First-principles data

zincblende gallium antimonide, sulfur replacing antimony (S_Sb), defects of charge +1 at 1 × 10²⁰ cm⁻³, no scattering by free electrons or holes | r2SCAN + T-matrix and Boltzmann transport (remark: this method missed its lab check on dopants that give free carriers; the defect's scattering is probably a little low) | relative reduction in κph (300 K): 29 % | Δ(1/κ) at 300 K: 11 m K/kW
diamond cubic silicon, substitutional molybdenum dopant (Mo_Si), defect charge -1, spin moment 1 μB, 1×10²⁰ defects per cm³, phonon-electron scattering not included | r2SCAN + T-matrix and Boltzmann transport (remark: this method missed its lab check on dopants that give free carriers; leaves out scattering by the defect's spin or reorientation; sensitive to a small gap between the defect's levels) | relative reduction in κph (300 K): 56 % | Δ(1/κ) at 300 K: 7.7 m K/kW
3C-SiC in F-43m, S on C's site, charge +1, 1 unpaired electron, no free-carrier scattering, 1e20 defects/cm³ | PBEsol (partly with r2SCAN force constants) + T-matrix and Boltzmann transport (remark: the same calculation in r2SCAN missed its lab check on dopants that give free carriers; the defect's scattering is probably a little low; leaves out scattering by the defect's spin or reorientation; may not be converged in the phonon mesh) | relative reduction in κph (300 K): 42 % | Δ(1/κ) at 300 K: 1.5 m K/kW
ZnInGaO4 (indium gallium zinc oxide) in R3m, #160, arsenic interstitial (As_i), ordered cell, q = +3, no phonon-electron scattering, n_def = 1e20 cm⁻³, isotropic average | r2SCAN + T-matrix and Boltzmann transport (remark: this method missed its lab check on dopants that give free carriers; the defect's scattering is probably a little low; the real, disordered material conducts heat much less well; probably a little high, from the phonon mesh; rough, as an atom is too loosely held to be harmonic) | relative reduction in κph (300 K): 50 % | Δ(1/κ) at 300 K: 42 m K/kW